CrVF5 (C2/c): theory against experiment

### Net moment
| source | value | notes |
|---|---|---|
| measured | 0.123 μB | saturation moment per atom |
| GGA-PBE | 0 μB/atom | calculated |
| r2SCAN+U+rVV10 | 0 μB/atom | calculated |
| r2SCAN meta-GGA | 0 μB/atom | calculated |
| r2SCAN+U | 0 μB/atom | calculated |
| PBE+U | 0 μB/atom | calculated |
| r2SCAN+rVV10 | 0 μB/atom | calculated |

### Curie-Weiss temperature
| source | value | notes |
|---|---|---|
| measured | -95 K | - |
| measured | -51 K | magnetic susceptibility |
| r2SCAN+U | 17 K | calculated |